Calculated properties

Crystal & Case & Theory & Remark & ⁹¹Zr anisotropic hyperfine coupling constant b (A∥ = a + 2b) [MHz] \\
\hline
baddeleyite (zirconia) & oxygen vacancy neighboring a magnesium substitutional on zirconium, charge +1, spin 1/2, on the O site with 3 Zr at a mean 2.09 Å, about C1 symmetry, nucleus: Zr with 7 O at 2.04 to 2.28 Å, 4.64 Å from the atom with the most spin & PBEsol on HSE06 geometries & this charge is never the stable one; the isotropic part lacks core polarization & -1.44 \\